{"formula": "Be diffusion along the coincidence interface of Rh(111) with Ti-terminated TiN(111)", "case": "matched at 16:13 surface cells, rotated by 13.9°, TiN strained by -0.4% and -0.4%", "xc": "DFT (r2SCAN)", "remark": "this method missed its lab check; an idealized interface; metastable, as the host can rebuild around the defect", "migration barrier of the pair of substitutional Be and a vacancy on Rh sites (along [-101]) [eV]": 1.43, "migration barrier of the pair of substitutional Be and a vacancy on Rh sites (along [1-21]) [eV]": 1.43}